First-principles data

r2SCAN+rVV10 gives a top Zn atom (originally bonded to 5 F) carrying 1 CO on ZnF2(110) facet (periodic surface cell, 1.65 nm² in area) a Bader net atomic charge (NAC) of Zn of 1.49 e, a total ligand charge from Bader analysis of 0.09 e, an outward movement of the Zn atom of 0.12 Å, a shortest Zn–surface bond length of 2.01 Å and a number of bonds still linking the Zn atom to the surface of 5.
r²SCAN predicts that Zn on Ti's site in tetragonal BaTiO3 (P4mm) (remark: the perfect host is probably unstable at 0 K) has a zinc Bader net charge at a total defect charge of 0 of 1.34 e and a zinc Bader net charge at a total defect charge of -2 of 1.37 e.
r2SCAN+rVV10 predicts that a top Zn atom (originally bonded to 4 F and 1 O) carrying 1 tfac (the surface has 1 F fewer; tfac = trifluoroacetylacetonate) on fluorinated wurtzite ZnO(10-10), with 11.9 F per nm² (1.34 nm² cell) (remark: the surface is metastable, as it has a lower form) has a Bader net atomic charge (NAC) of Zn of 1.42 e, a total ligand charge from Bader analysis of -0.64 e, an outward movement of the Zn atom of -0.29 Å, a shortest Zn–surface bond length of 1.92 Å and a number of bonds still linking the Zn atom to the surface of 3.
r²SCAN gives Zn on Ga's site in CuAu-ordered GaAlAs2 (P-4m2) (an ordered alloy) a zinc Bader net charge at a total defect charge of -1 of 0.59 e.
r²SCAN gives the point defect Zn_{i} in FeSi-type ruthenium monosilicide a zinc Bader net charge at a total defect charge of +2 of -0.39 e and a zinc Bader net charge at a total defect charge of +1 of -0.35 e.